{"formula": "LaOsGe3", "sg": "I4mm", "case": "(100) surface, 13.2 Å film", "xc": "r2SCAN", "mean density of states in a window of roughly ±0.2 eV centred on E_F [states/eV per atom]": 0.418}
{"formula": "SrAu3Si2", "sg": "C2/m", "case": "(100)-oriented surface, 14.6 Å thick film", "xc": "rev-vdW-DF2", "remark": "doubtful", "mean density of states in a window of roughly ±0.2 eV centred on E_F [states/eV per atom]": 0.273}
{"formula": "ScNbCo2", "sg": "P4/mmm", "case": "(110)-oriented surface, 6.4 Å thick film", "xc": "LDA", "mean density of states in a window of roughly ±0.2 eV centred on E_F [states/eV per atom]": 0.829, "spin polarization near the Fermi level [%]": -5.45, "maximum atom-resolved spin moment [μB]": 0.245}
{"formula": "HfTiMoNi", "sg": "F-43m", "case": "(110)-oriented surface, 4.4 Å thick film", "xc": "PBEsol", "mean density of states in a window of roughly ±0.2 eV centred on E_F [states/eV per atom]": 0.835}
{"formula": "Ag2CuSbSe4", "sg": "I-42m", "case": "(100)-oriented surface, 14.3 Å thick film", "xc": "BEEF-vdW", "mean density of states in a window of roughly ±0.2 eV centred on E_F [states/eV per atom]": 0.422}
{"formula": "SrIn2Bi", "sg": "Pmmn", "xc": "HSE06", "mean density of states in a window of roughly ±0.2 eV centred on E_F [states/eV per atom]": 0.281}
{"formula": "CoCu3Al", "sg": "I4mm", "xc": "HSE06", "mean density of states in a window of roughly ±0.2 eV centred on E_F [states/eV per atom]": 0.265, "spin polarization near the Fermi level [%]": -19.64, "maximum atom-resolved spin moment [μB]": 2.199}
{"formula": "AuZn5", "sg": "P21/m", "case": "(010)-oriented surface, 12.0 Å thick film", "xc": "HSE06", "remark": "doubtful", "mean density of states in a window of roughly ±0.2 eV centred on E_F [states/eV per atom]": 0.224}
{"formula": "SrCa2Cu9", "sg": "C2/m", "case": "(100)-oriented surface, 8.4 Å thick film", "xc": "r2SCAN", "remark": "doubtful: the k-mesh, or the interpolation on it, may be too coarse", "mean density of states in a window of roughly ±0.2 eV centred on E_F [states/eV per atom]": 0.375}
{"formula": "RhCo4Ga5", "sg": "P4/mmm", "xc": "PBEsol+SOC", "mean density of states in a window of roughly ±0.2 eV centred on E_F [states/eV per atom]": 0.560, "maximum atom-resolved spin moment [μB]": 0.180, "largest orbital moment magnitude on any atom [μB]": 0.011}
{"formula": "Hf2Ni3Cu4", "sg": "C2/m", "case": "(001) surface, 18.1 Å film", "xc": "r2SCAN+rVV10", "mean density of states in a window of roughly ±0.2 eV centred on E_F [states/eV per atom]": 0.489}
{"formula": "Pd7In", "sg": "I4/mmm", "case": "(100) surface, 5.9 Å film", "xc": "PBEsol", "mean density of states in a window of roughly ±0.2 eV centred on E_F [states/eV per atom]": 1.459}